Relaxed structures from a DFT study of these cases:
- a Si dangling bond (backed by two Si and one O) with Sb in place of the Si near the interface of Al2O3 on Si(001)
- a Si dangling bond (backed by two Si and one O) near the interface of Al2O3 on Si(001)

They can include metastable forms and reference structures, such as a clean host or a free molecule. Learned potentials proposed many of the starting structures, and made any amorphous part.

A periodic cell (Al54H3O93SbSi103, charge +2), relaxed in r2SCAN:
254
Lattice="10.8885 0 0 0 10.8885 0 0.0498 0.3116 31.9149" pbc="T T T"
O 4.09 7.116 0.093
Sb 2.955 2.891 0.369
Si 0.302 5.339 0.402
Si 8.399 2.573 0.505
Si 5.16 5.947 0.519
Si 6.043 10.427 0.469
Si 10.711 0.415 0.634
Si 7.78 8.768 0.596
Si 3.086 8.284 0.661
Si 1.434 6.969 1.745
Si 6.901 1.342 1.814
Si 9.666 4.146 1.787
Si 6.866 6.984 1.804
Si 9.521 9.687 1.855
Si 1.416 1.531 1.957
Si 4.169 4.403 2.013
Si 4.351 9.682 1.975
Si 5.56 2.836 3.136
Si 8.285 5.579 3.088
Si 0.069 8.302 3.128
Si 2.88 0.152 3.207
Si 8.234 0.131 3.318
Si 0.036 2.866 3.305
Si 2.706 5.668 3.291
Si 5.579 8.259 3.34
Si 6.919 4.225 4.493
Si 9.595 6.95 4.519
Si 1.446 9.665 4.51
Si 4.183 1.542 4.571
Si 9.594 1.494 4.649
Si 1.406 4.247 4.626
Si 4.136 6.956 4.637
Si 6.909 9.639 4.673
Si 0.101 0.116 5.933
Si 2.8 2.875 5.947
Si 5.534 5.555 5.908
Si 5.515 0.155 5.963
Si 8.226 2.887 5.952
Si 0.043 5.614 5.955
Si 2.78 8.338 5.954
Si 8.277 8.275 5.979
Si 1.437 1.494 7.297
Si 6.875 1.519 7.317
Si 4.169 4.228 7.288
Si 9.583 4.243 7.314
Si 6.874 6.92 7.297
Si 1.425 6.968 7.307
Si 4.138 9.685 7.316
Si 9.634 9.661 7.306
Si 2.775 0.139 8.694
Si 8.258 0.141 8.664
Si 0.058 2.855 8.667
Si 5.504 2.878 8.679
Si 2.807 5.59 8.655
Si 8.226 5.586 8.697
Si 0.08 8.32 8.694
Si 5.511 8.3 8.665
Si 4.142 1.509 10.01
Si 1.43 4.228 9.996
Si 6.866 4.223 10.043
Si 4.157 6.939 10.039
Si 9.585 6.977 10.024
Si 6.889 9.665 10.008
Si 9.588 1.502 10.056
Si 1.415 9.673 10.069
Si 5.538 0.169 11.356
Si 2.765 2.847 11.381
Si 8.194 2.851 11.434
Si 0.064 5.602 11.354
Si 5.544 5.601 11.438
Si 2.785 8.292 11.414
Si 8.23 8.317 11.43
Si 0.042 0.134 11.462
Si 4.179 4.165 12.692
Si 9.557 4.285 12.688
Si 4.198 9.687 12.664
Si 1.414 1.514 12.783
Si 6.836 1.483 12.818
Si 1.396 6.927 12.755
Si 6.914 6.957 12.83
Si 9.529 9.688 12.834
Si 2.824 5.513 14.025
Si 10.845 2.926 14.064
Si 5.541 8.42 14.117
Si 2.866 10.995 14.068
Si 5.459 2.854 14.198
Si 8.282 5.56 14.227
Si 10.893 8.27 14.158
Si 8.148 0.142 14.281
Si 4.175 6.95 15.252
Si 1.441 9.674 15.35
Si 1.454 4.16 15.357
Si 9.493 1.642 15.513
Si 6.856 4.184 15.54
Si 4.093 1.47 15.575
Si 9.605 6.94 15.648
Si 6.763 9.696 15.719
Si 0.433 0.568 16.442
Si 2.135 2.259 16.622
Si 2.688 8.138 16.627
Si 5.699 5.889 16.672
Si 0.523 5.795 16.756
Si 7.988 8.101 17.038
Si 7.965 2.707 17.096
O 1.577 7.012 17.092
Si 5.576 0.444 17.162
O 6.868 6.909 17.242
O 6.949 1.389 17.524
H 0.068 0.25 17.845
H 4.934 5.329 17.8
O 3.614 8.709 17.793
O 0.421 5.025 18.17
O 2.178 2.342 18.264
O 8.549 8.76 18.374
O 8.345 3.34 18.495
O 5.16 0.387 18.772
O 1.496 10.039 19.249
Al 1.603 0.858 19.342
Al 0.958 3.648 19.318
Al 7.005 0.86 19.494
Al 3.76 8.239 19.465
O 8.763 0.592 19.62
O 5.458 7.597 19.579
O 0.307 2.035 19.701
O 2.404 4.667 19.667
O 5.309 4.73 19.819
Al 1.136 6.068 19.8
O 7.907 5.577 19.883
O 2.248 7.48 19.972
Al 8.645 9.592 19.957
Al 6.239 6.118 20.082
O 10.686 7.243 20.085
Al 7.701 3.752 20.211
O 6.589 2.319 20.321
O 6.905 10.106 20.294
Al 0.859 8.803 20.359
O 0.085 4.754 20.516
Al 4.389 11.085 20.493
O 2.849 1.044 20.579
Al 3.841 4.428 20.626
Al 9.817 1.544 20.68
Al 9.164 6.547 20.743
O 4.283 9.376 20.709
O 10.18 9.65 20.799
Al 6.03 8.667 20.994
O 8.114 8.067 21.089
O 9.098 3.086 21.216
O 4.109 3.021 21.658
O 6.105 6.644 21.796
O 5.28 0.72 21.919
O 3.413 5.526 22.031
O 10.587 0.899 22.097
Al 2.681 2.011 22.071
Al 5.844 2.51 22.104
O 6.944 4.057 22.062
O 1.372 9.214 22.116
O 1.477 3.316 22.188
Al 10.533 4.362 22.188
O 9.098 5.631 22.284
Al 10.606 9.997 22.54
O 6.224 9.131 22.743
Al 4.672 6.464 22.788
O 7.391 1.664 22.919
Al 8.2 8.41 22.9
Al 6.692 10.925 22.922
Al 8.348 3.115 23.018
Al 2.19 4.698 23.022
O 0.731 5.642 23.057
Al 7.24 5.552 23.141
O 9.993 8.284 23.182
O 8.367 10.192 23.226
O 3.983 7.95 23.273
O 2.043 1.034 23.361
Al 2.431 8.752 23.409
O 10.097 3.121 23.518
Al 0.289 1.657 23.687
O 5.335 2.751 23.979
O 5.496 5.54 23.995
Al 10.896 6.988 23.98
O 7.639 7.136 23.988
Al 4.976 9.198 24.264
O 10.687 10.794 24.29
O 2.977 4.043 24.426
O 7.958 4.328 24.352
O 5.797 10.824 24.519
O 1.467 7.852 24.598
O 3.238 9.852 24.571
Al 4.736 4.199 24.752
Al 9.062 10.473 24.854
Al 2.208 0.429 25.089
Al 5.118 1.425 25.085
O 0.995 1.96 25.441
O 10.23 6.153 25.37
O 3.479 1.55 25.614
Al 8.841 5.09 25.636
Al 7.334 7.684 25.676
O 5.633 8.273 25.65
O 8.499 9.045 25.707
Al 2.275 3.126 25.906
O 8.526 0.624 26.188
Al 1.929 8.367 26.265
O 1.478 10.165 26.417
O 4.488 4.41 26.52
O 1.786 4.909 26.483
O 7.683 6.112 26.485
O 5.867 2.042 26.579
O 3.393 7.389 26.839
O 9.85 4.283 26.884
Al 0.272 5.706 26.934
Al 3.268 5.629 27.147
Al 7.341 1.389 27.199
O 0.699 7.499 27.2
Al 5.106 8.102 27.431
Al 8.197 9.761 27.374
O 2.829 2.831 27.632
Al 4.69 2.876 27.677
O 7.18 8.314 27.662
Al 0.414 10.896 27.668
O 9.932 9.756 27.939
Al 9.673 3.009 28.029
O 7.965 2.658 28.204
Al 7.543 6.629 28.206
O 7.033 10.9 28.23
O 10.586 1.526 28.34
O 5.62 6.575 28.338
O 4.629 9.433 28.392
Al 10.592 8.161 28.508
O 9.31 7.006 28.655
O 4.439 1.367 28.833
O 0.469 5.379 28.776
Al 2.701 1.621 28.882
O 1.789 11.005 28.883
O 5.568 3.787 28.967
O 3.24 5.277 28.978
Al 5.423 10.762 29.108
O 7.918 5.224 29.298
Al 4.967 5.395 29.438
Al 7.239 3.639 29.522
Al 1.736 4.556 29.645
Al 9.716 5.486 29.627
O 9.945 3.55 29.717
O 1.642 2.725 29.897
O 0.607 8.59 29.872
Al 10.856 2.047 30.123
Al 1.461 9.963 30.298
O 5.725 10.892 30.836
O 0.435 0.422 31.012
O 7.532 3.159 31.147
O 5.529 5.509 31.059
H 8.252 8.703 31.131
O 10.19 6.088 31.2
O 1.595 4.766 31.5
O 2.666 9.645 31.459
O 9.785 1.944 31.858

A periodic cell (Al54H3O93SbSi103), relaxed in r2SCAN:
254
Lattice="10.8885 0 0 0 10.8885 0 0.0498 0.3116 31.9149" pbc="T T T"
O 4.091 7.114 0.093
Sb 2.958 2.893 0.392
Si 0.295 5.346 0.412
Si 8.4 2.576 0.515
Si 5.165 5.949 0.528
Si 6.043 10.43 0.48
Si 10.715 0.419 0.644
Si 7.78 8.774 0.611
Si 3.087 8.281 0.67
Si 6.903 1.345 1.824
Si 9.665 4.15 1.799
Si 1.433 6.972 1.758
Si 6.867 6.987 1.817
Si 9.526 9.693 1.868
Si 1.416 1.533 1.972
Si 4.176 4.408 2.024
Si 4.35 9.684 1.983
Si 8.286 5.584 3.103
Si 0.071 8.307 3.142
Si 2.883 0.155 3.221
Si 5.563 2.839 3.151
Si 8.238 0.137 3.33
Si 0.037 2.872 3.319
Si 2.71 5.671 3.303
Si 5.579 8.265 3.351
Si 6.921 4.231 4.513
Si 9.598 6.955 4.539
Si 1.447 9.67 4.53
Si 4.186 1.547 4.589
Si 1.41 4.252 4.643
Si 9.595 1.5 4.668
Si 4.138 6.961 4.653
Si 6.91 9.644 4.689
Si 0.103 0.124 5.947
Si 5.534 5.563 5.922
Si 5.52 0.16 5.976
Si 2.802 2.88 5.96
Si 8.228 2.892 5.967
Si 0.048 5.619 5.966
Si 2.783 8.341 5.966
Si 8.278 8.282 5.991
Si 1.441 1.5 7.32
Si 6.878 1.524 7.341
Si 4.173 4.232 7.308
Si 9.588 4.249 7.333
Si 6.878 6.925 7.319
Si 1.429 6.972 7.329
Si 4.141 9.688 7.333
Si 9.637 9.667 7.325
Si 2.781 0.143 8.701
Si 8.263 0.145 8.675
Si 0.061 2.862 8.676
Si 5.506 2.884 8.689
Si 2.811 5.596 8.665
Si 8.232 5.59 8.704
Si 0.083 8.326 8.701
Si 5.512 8.306 8.673
Si 4.146 1.513 10.029
Si 1.433 4.233 10.017
Si 9.592 6.982 10.042
Si 6.893 9.669 10.028
Si 9.595 1.506 10.077
Si 6.873 4.229 10.061
Si 4.162 6.943 10.058
Si 1.419 9.677 10.086
Si 5.544 0.175 11.358
Si 2.769 2.85 11.38
Si 8.197 2.854 11.434
Si 0.068 5.611 11.359
Si 5.557 5.61 11.436
Si 2.785 8.294 11.415
Si 8.233 8.319 11.431
Si 0.05 0.139 11.467
Si 4.185 4.175 12.694
Si 9.56 4.289 12.701
Si 4.202 9.688 12.672
Si 1.422 1.52 12.802
Si 6.847 1.481 12.836
Si 1.402 6.931 12.775
Si 6.922 6.965 12.85
Si 9.538 9.682 12.847
Si 2.838 5.516 14.005
Si 10.854 2.936 14.053
Si 5.544 8.419 14.102
Si 2.872 10.996 14.06
Si 5.466 2.858 14.175
Si 8.288 5.566 14.224
Si 10.895 8.274 14.159
Si 8.16 0.142 14.277
Si 4.165 6.967 15.26
Si 1.451 4.189 15.357
Si 1.452 9.675 15.363
Si 9.505 1.653 15.521
Si 6.849 4.188 15.547
Si 4.103 1.477 15.573
Si 9.606 6.945 15.674
Si 6.768 9.686 15.724
Si 0.465 0.599 16.41
Si 2.153 2.287 16.582
Si 5.699 5.895 16.65
Si 2.686 8.137 16.614
Si 0.524 5.808 16.742
Si 7.978 8.098 17.023
Si 5.586 0.434 17.117
Si 7.966 2.713 17.066
O 1.579 7.019 17.138
O 6.86 6.902 17.281
O 6.961 1.381 17.523
H 0.141 0.306 17.835
H 4.911 5.344 17.769
O 3.604 8.711 17.798
O 2.162 2.361 18.242
O 0.429 5.038 18.178
O 8.527 8.751 18.383
O 8.324 3.326 18.492
O 5.176 0.381 18.751
Al 1.593 0.852 19.289
Al 0.991 3.633 19.268
O 1.488 10.027 19.271
Al 7.007 0.868 19.439
Al 3.734 8.247 19.459
O 8.766 0.589 19.609
O 5.433 7.592 19.611
O 0.316 2.037 19.699
O 2.431 4.656 19.654
O 5.346 4.706 19.834
Al 1.132 6.051 19.759
O 7.91 5.574 19.882
Al 8.639 9.6 19.939
O 2.239 7.468 19.993
Al 6.245 6.121 20.066
O 10.679 7.222 20.088
Al 7.678 3.745 20.18
O 6.583 2.298 20.325
O 6.904 10.13 20.312
Al 4.401 0.208 20.447
Al 0.849 8.783 20.355
O 2.855 1.05 20.529
O 0.138 4.718 20.524
Al 3.858 4.417 20.611
Al 9.815 1.556 20.653
Al 9.147 6.561 20.73
O 4.272 9.392 20.698
O 10.165 9.627 20.803
Al 6.013 8.693 20.974
O 8.093 8.066 21.087
O 9.084 3.091 21.203
O 4.102 3.014 21.656
O 6.117 6.599 21.805
O 5.248 0.717 21.92
Al 2.696 1.967 22.047
O 3.409 5.5 22.031
O 10.578 0.899 22.075
Al 5.838 2.498 22.091
O 6.936 4.041 22.068
O 1.361 9.2 22.118
Al 10.506 4.36 22.169
O 1.464 3.24 22.263
O 9.097 5.64 22.274
Al 10.606 9.999 22.527
O 6.205 9.12 22.735
Al 4.668 6.448 22.775
O 7.376 1.652 22.921
Al 8.194 8.406 22.888
Al 6.674 10.916 22.901
Al 8.329 3.108 23.004
Al 2.184 4.664 23.015
O 0.726 5.614 23.061
Al 7.226 5.551 23.123
O 9.985 8.281 23.185
O 8.347 10.185 23.229
O 2.062 0.97 23.332
O 3.976 7.937 23.261
Al 2.422 8.734 23.401
O 10.072 3.122 23.505
Al 0.318 1.689 23.625
O 5.33 2.75 23.984
O 5.488 5.548 24.006
Al 10.888 6.972 23.961
O 7.637 7.135 23.983
O 7.948 4.331 24.346
Al 4.967 9.183 24.256
O 10.687 10.803 24.271
O 2.982 4.052 24.435
O 5.777 10.813 24.508
O 1.458 7.831 24.589
O 3.219 9.806 24.606
Al 4.739 4.201 24.753
Al 9.065 10.476 24.84
Al 2.187 0.416 25.069
Al 5.107 1.417 25.076
O 1.001 1.975 25.392
O 10.226 6.15 25.366
O 3.467 1.529 25.601
Al 8.837 5.087 25.625
O 5.633 8.269 25.648
Al 7.336 7.684 25.666
O 8.5 9.047 25.705
Al 2.279 3.119 25.891
O 8.518 0.618 26.185
Al 1.933 8.372 26.242
O 1.456 10.168 26.416
O 4.493 4.409 26.526
O 1.785 4.905 26.487
O 7.684 6.114 26.483
O 5.857 2.032 26.577
O 3.392 7.387 26.837
O 9.846 4.281 26.879
Al 0.272 5.707 26.927
Al 3.266 5.625 27.146
Al 7.336 1.389 27.194
O 0.702 7.502 27.188
Al 5.106 8.102 27.427
Al 8.193 9.764 27.366
O 2.833 2.82 27.617
Al 4.69 2.876 27.678
O 7.179 8.316 27.661
Al 0.41 10.889 27.68
O 9.924 9.755 27.94
Al 9.671 3.009 28.027
O 7.961 2.66 28.199
Al 7.543 6.631 28.202
O 7.031 10.902 28.23
O 10.581 1.525 28.341
O 5.619 6.575 28.337
O 4.634 9.435 28.388
Al 10.594 8.161 28.497
O 9.311 7.006 28.648
O 4.437 1.368 28.839
O 0.469 5.385 28.773
Al 2.698 1.626 28.882
O 1.791 11.007 28.885
O 5.569 3.788 28.968
O 3.239 5.274 28.978
Al 5.422 10.762 29.116
O 7.918 5.226 29.293
Al 4.966 5.397 29.443
Al 7.242 3.641 29.525
Al 9.717 5.49 29.628
O 9.942 3.554 29.709
Al 1.731 4.564 29.658
O 1.634 2.732 29.882
O 0.61 8.6 29.854
Al 10.852 2.053 30.133
Al 1.462 9.967 30.305
O 5.729 10.891 30.839
O 0.44 0.426 31.015
O 7.543 3.161 31.145
O 5.535 5.517 31.058
H 8.249 8.714 31.142
O 10.19 6.095 31.197
O 1.584 4.773 31.5
O 2.67 9.632 31.453
O 9.791 1.95 31.852

A periodic cell (Al54H3O93SbSi103, charge -1, net moment 1 μB), relaxed in HSE06:
254
Lattice="10.8885 0 0 0 10.8885 0 0.0498 0.3116 31.9149" pbc="T T T"
O 4.072 7.082 0.151
Si 0.209 5.461 0.338
Sb 3.378 2.351 0.508
Si 8.415 2.591 0.533
Si 5.151 5.911 0.538
Si 6.037 10.429 0.508
Si 10.733 0.436 0.67
Si 3.07 8.256 0.705
Si 7.768 8.763 0.652
Si 6.914 1.345 1.836
Si 9.682 4.183 1.783
Si 1.391 6.975 1.773
Si 6.855 6.96 1.837
Si 9.532 9.693 1.881
Si 1.477 1.493 1.988
Si 4.175 4.286 1.952
Si 4.343 9.672 2.001
Si 8.29 5.566 3.118
Si 5.594 2.847 3.173
Si 2.71 5.603 3.225
Si 0.078 8.316 3.175
Si 2.867 0.107 3.271
Si 8.251 0.135 3.334
Si 0.071 2.875 3.274
Si 5.578 8.247 3.356
Si 6.954 4.207 4.543
Si 9.602 6.946 4.543
Si 4.203 1.528 4.583
Si 9.634 1.498 4.645
Si 1.426 4.236 4.629
Si 4.136 6.9 4.612
Si 1.462 9.632 4.583
Si 6.919 9.632 4.685
Si 2.819 2.865 5.95
Si 5.547 5.543 5.915
Si 0.119 0.119 5.952
Si 5.533 0.147 5.973
Si 8.27 2.873 5.972
Si 0.066 5.605 5.957
Si 2.802 8.278 5.966
Si 8.286 8.274 5.992
Si 1.46 1.492 7.318
Si 6.902 1.508 7.334
Si 4.186 4.217 7.303
Si 9.617 4.235 7.334
Si 1.444 6.941 7.337
Si 6.885 6.914 7.313
Si 4.158 9.659 7.318
Si 9.648 9.661 7.322
Si 2.8 0.123 8.685
Si 8.279 0.134 8.675
Si 0.086 2.853 8.679
Si 5.526 2.871 8.678
Si 2.829 5.574 8.669
Si 8.249 5.58 8.691
Si 0.1 8.317 8.692
Si 5.529 8.296 8.67
Si 4.165 1.497 10.015
Si 1.456 4.218 10.021
Si 6.889 4.221 10.05
Si 9.607 6.973 10.031
Si 6.91 9.658 10.024
Si 9.613 1.499 10.071
Si 4.178 6.934 10.052
Si 1.436 9.668 10.076
Si 5.563 0.168 11.349
Si 0.088 5.606 11.348
Si 2.792 2.834 11.374
Si 8.215 2.85 11.422
Si 5.576 5.604 11.426
Si 2.803 8.289 11.405
Si 8.253 8.311 11.422
Si 0.07 0.133 11.458
Si 4.203 4.17 12.682
Si 9.578 4.287 12.686
Si 4.221 9.684 12.662
Si 1.44 1.514 12.797
Si 6.863 1.481 12.823
Si 1.42 6.927 12.764
Si 6.94 6.96 12.84
Si 9.556 9.679 12.834
Si 10.87 2.933 14.04
Si 2.857 5.512 13.993
Si 0.026 8.274 14.143
Si 5.563 8.417 14.091
Si 2.895 10.996 14.051
Si 5.486 2.86 14.163
Si 8.312 5.566 14.207
Si 8.179 0.143 14.258
Si 1.462 4.191 15.342
Si 4.188 6.96 15.251
Si 1.477 9.67 15.343
Si 9.522 1.652 15.507
Si 6.876 4.191 15.527
Si 4.12 1.486 15.56
Si 9.624 6.95 15.658
Si 6.787 9.694 15.706
Si 0.492 0.6 16.382
Si 2.164 2.293 16.565
Si 5.733 5.897 16.636
Si 2.705 8.131 16.597
Si 0.538 5.81 16.73
Si 8 8.112 17.005
Si 5.61 0.449 17.099
Si 7.986 2.719 17.051
O 1.593 7.019 17.107
O 6.882 6.92 17.254
O 6.983 1.388 17.506
H 0.17 0.307 17.806
H 4.97 5.335 17.765
O 3.603 8.702 17.794
O 2.149 2.372 18.224
O 0.444 5.055 18.172
O 8.543 8.766 18.365
O 8.331 3.337 18.475
O 5.192 0.405 18.728
Al 1.596 0.869 19.288
Al 0.994 3.647 19.267
O 1.477 10.049 19.284
Al 7.019 0.886 19.429
Al 3.727 8.258 19.457
O 8.773 0.598 19.608
O 5.421 7.594 19.635
O 0.321 2.05 19.696
O 2.425 4.669 19.666
O 5.319 4.73 19.836
Al 1.125 6.062 19.759
O 7.9 5.581 19.883
Al 8.639 9.605 19.927
O 2.228 7.484 19.985
Al 6.236 6.124 20.095
O 10.673 7.23 20.091
Al 7.692 3.752 20.17
O 6.589 2.318 20.308
O 6.908 10.139 20.28
Al 4.414 0.239 20.424
Al 0.842 8.796 20.36
O 2.868 1.079 20.515
O 0.13 4.728 20.516
Al 3.847 4.434 20.63
Al 9.82 1.564 20.651
Al 9.14 6.569 20.732
O 4.275 9.425 20.666
O 10.155 9.63 20.806
Al 6.008 8.725 20.959
O 8.085 8.075 21.08
O 9.084 3.096 21.191
O 4.107 3.025 21.663
O 6.119 6.594 21.825
O 5.264 0.735 21.895
Al 2.698 1.981 22.045
O 3.409 5.515 22.046
O 10.579 0.902 22.067
Al 5.846 2.514 22.088
O 6.941 4.051 22.063
O 1.349 9.204 22.122
O 1.477 3.262 22.249
Al 10.512 4.377 22.167
O 9.098 5.646 22.267
Al 10.595 10.006 22.53
O 6.197 9.141 22.716
Al 4.669 6.464 22.791
O 7.379 1.667 22.911
Al 8.188 8.416 22.885
Al 6.672 10.933 22.897
Al 8.334 3.125 22.993
Al 2.182 4.677 23.024
O 0.725 5.627 23.061
Al 7.222 5.56 23.131
O 3.969 7.958 23.249
O 9.978 8.287 23.186
O 8.341 10.195 23.222
O 2.057 0.979 23.32
Al 2.411 8.75 23.408
O 10.078 3.126 23.482
Al 0.319 1.691 23.623
O 5.341 2.766 23.985
O 5.484 5.552 24.014
Al 10.884 6.982 23.972
O 7.626 7.15 23.978
Al 4.955 9.204 24.25
O 7.963 4.344 24.337
O 10.671 10.819 24.264
O 2.979 4.065 24.438
O 5.764 10.831 24.488
O 1.452 7.85 24.592
O 3.209 9.825 24.596
Al 4.732 4.207 24.762
Al 9.054 10.488 24.84
Al 2.186 0.438 25.074
Al 5.116 1.436 25.08
O 1.014 1.988 25.373
O 10.23 6.148 25.368
O 3.473 1.546 25.578
Al 8.838 5.094 25.633
O 5.618 8.285 25.631
Al 7.324 7.701 25.666
O 8.493 9.057 25.688
Al 2.288 3.128 25.902
O 8.481 0.619 26.176
Al 1.921 8.388 26.254
O 1.462 10.192 26.434
O 4.483 4.419 26.526
O 1.778 4.907 26.495
O 7.679 6.127 26.465
O 5.86 2.043 26.584
O 3.38 7.398 26.836
O 9.838 4.28 26.881
Al 0.265 5.711 26.946
Al 7.336 1.403 27.219
Al 3.253 5.632 27.16
O 0.685 7.517 27.176
Al 8.183 9.784 27.349
Al 5.1 8.117 27.422
O 2.853 2.81 27.611
O 7.165 8.328 27.621
Al 4.695 2.886 27.692
Al 0.43 10.909 27.731
O 9.915 9.788 27.909
Al 9.678 3.038 28.07
O 7.969 2.666 28.222
Al 7.532 6.645 28.185
O 7.031 10.909 28.237
O 5.616 6.592 28.324
O 10.603 1.558 28.372
O 4.646 9.454 28.38
Al 10.574 8.19 28.474
O 9.285 7.048 28.63
O 0.441 5.426 28.774
O 4.45 1.39 28.864
Al 2.709 1.687 28.937
O 1.817 11.055 28.917
O 5.576 3.81 28.968
O 3.235 5.298 28.972
Al 5.424 10.772 29.138
O 7.919 5.239 29.257
Al 4.959 5.418 29.439
Al 7.246 3.663 29.545
Al 9.695 5.544 29.645
O 9.945 3.59 29.739
Al 1.714 4.656 29.735
O 0.602 8.68 29.797
O 1.659 2.807 29.914
Al 10.894 2.113 30.176
Al 1.475 10.001 30.326
O 5.749 10.861 30.856
O 0.466 0.461 31.04
O 5.554 5.557 31.038
O 7.559 3.181 31.16
O 9.984 6.21 31.23
H 8.242 8.709 31.186
O 1.456 5.059 31.413
O 2.656 9.587 31.469
O 9.818 1.975 31.881
